First-principles data

When KGeF2Cl (P21/m, no. 11) is calculated with DFT-PBEsol, the Voigt–Reuss–Hill shear modulus is 6.08 GPa, the polycrystalline Young's modulus (Hill) is 15.62 GPa, the Poisson's ratio (Voigt–Reuss–Hill average) is 0.285, the polycrystalline P-wave velocity is 2.655 km/s, the polycrystalline transverse sound velocity is 1.455 km/s and the Debye temperature from elastic constants is 173.9 K.
When CoFe2Nb3Ti6 (Cmmm, no. 65) is calculated with DFT-r2SCAN (remark: doubtful), the Voigt–Reuss–Hill shear modulus is 54.66 GPa, the polycrystalline Young's modulus (Hill) is 145.7 GPa, the highest Γ-point phonon frequency of the simulation cell is 276.9 cm^-1, the E_mix (ref. Ti2NbCo and Ti2NbFe, both P4/mmm) is -26.57 meV per atom, the Poisson's ratio (Voigt–Reuss–Hill average) is 0.333 and the polycrystalline P-wave velocity is 5.745 km/s.
We ran MACE-MPA-0 (machine-learned potential) on PdPt3Si8 (C2/m) and found that its Voigt–Reuss–Hill shear modulus is 59.62 GPa, its polycrystalline Young's modulus (Hill) is 159.7 GPa, its highest Γ-point phonon frequency of the simulation cell is 412.4 cm^-1, its E_mix (ref. PtSi2 and PdSi2, both Pnnm) is 0.763 meV per atom, its Poisson's ratio (Voigt–Reuss–Hill average) is 0.339 and its polycrystalline P-wave velocity is 5.610 km/s.
We ran DFT-PBEsol on barium chromate (I41/amd, no. 141) and found that its Voigt–Reuss–Hill shear modulus is 14.10 GPa, its polycrystalline Young's modulus (Hill) is 38.82 GPa, its Poisson's ratio (Voigt–Reuss–Hill average) is 0.377, its polycrystalline P-wave velocity is 4.221 km/s, its polycrystalline transverse sound velocity is 1.875 km/s and its Debye temperature from elastic constants is 242.7 K.
We ran SevenNet-l3i5 (machine-learned potential) on ordered Hf0.75Ti0.25O2 (Immm, no. 71) and found that its Voigt–Reuss–Hill shear modulus is 95.46 GPa, its polycrystalline Young's modulus (Hill) is 249.0 GPa, its E_mix (ref. TiO2 and HfO2, both P42/mnm) is 17.51 meV per atom, its Poisson's ratio (Voigt–Reuss–Hill average) is 0.304, its polycrystalline P-wave velocity is 6.488 km/s and its polycrystalline transverse sound velocity is 3.441 km/s.
We ran DFT-PBEsol on GaYSe2 (R3m, no. 160) and found that its Voigt–Reuss–Hill shear modulus is 24.15 GPa, its polycrystalline Young's modulus (Hill) is 60.43 GPa, its Poisson's ratio (Voigt–Reuss–Hill average) is 0.251, its polycrystalline P-wave velocity is 3.703 km/s, its polycrystalline transverse sound velocity is 2.135 km/s and its Debye temperature from elastic constants is 242.0 K.
When ordered In0.2Ga0.6Al0.2Sb (Cm, no. 8) is calculated with DFT-PBEsol, the Voigt–Reuss–Hill shear modulus is 27.93 GPa, the polycrystalline Young's modulus (Hill) is 70.54 GPa, the Poisson's ratio (Voigt–Reuss–Hill average) is 0.263, the H_V (empirical estimate) is 4.217 GPa, the polycrystalline P-wave velocity is 4.029 km/s and the polycrystalline transverse sound velocity is 2.285 km/s.
We ran MACE-MPA-0 (machine-learned potential) on RuCu8Al3 (P3m1) and found that its Voigt–Reuss–Hill shear modulus is 38.34 GPa, its polycrystalline Young's modulus (Hill) is 105.5 GPa, its C11 is 249.9 GPa, its C12 is 103.2 GPa, its C13 is 72.95 GPa and its C33 is 273.8 GPa.
We ran SevenNet-l3i5 (machine-learned potential) on ordered Mg0.4Cd0.6S0.6Te0.4 (R3m, no. 160) and found that its Voigt–Reuss–Hill shear modulus is 15.45 GPa, its polycrystalline Young's modulus (Hill) is 41.41 GPa, its C11 is 66.96 GPa, its C12 is 33.20 GPa, its C13 is 28.68 GPa and its C33 is 74.00 GPa.
We ran r²SCAN+rVV10 on MoBrCl3 (C2/m, no. 12) and found that its Voigt–Reuss–Hill shear modulus is 10.32 GPa, its polycrystalline Young's modulus (Hill) is 26.66 GPa, its E_mix (ref. MoBr4 and MoCl4, both C2/m) is 0.298 meV per atom and its Poisson's ratio (Voigt–Reuss–Hill average) is 0.292.
When In5La3 (Cmcm, no. 63) is calculated with PET-OMat-S (machine-learned potential), the Voigt–Reuss–Hill shear modulus is 14.83 GPa, the polycrystalline Young's modulus (Hill) is 40.46 GPa and the Poisson's ratio (Voigt–Reuss–Hill average) is 0.364.
We ran PET-OMat-S+D3(BJ) (machine-learned potential) on Ga4AlN3As2 (P1, no. 1) and found that its Voigt–Reuss–Hill shear modulus is 69.89 GPa, its polycrystalline Young's modulus (Hill) is 174.4 GPa, its highest Γ-point phonon frequency of the simulation cell is 609.9 cm^-1, its E_mix (ref. Al5N3As2 and Ga5N3As2, both C2) is -19.53 meV per atom, its Poisson's ratio (Voigt–Reuss–Hill average) is 0.248 and its H_V (empirical estimate) is 10.55 GPa.